First-principles data

* TiTaNb2Ru4 (No. 38), external pressure of 4 GPa: MS2 electronic density of states near the Fermi level (within about 0.2 eV) 0.912 states/eV per atom
* Sc5GaN6 (No. 12): PBEsol compression modulus 212 GPa
* Ti2NbMoAl12 (Pmmm): PBEsol longest Ti–neighbour distance in the first coordination sphere 2.854 angstrom
* La2FeAlO6 (No. 123), external pressure of 6 GPa: RPBE (remark: doubtful) largest local spin magnetic moment μ_spin 2.322 μB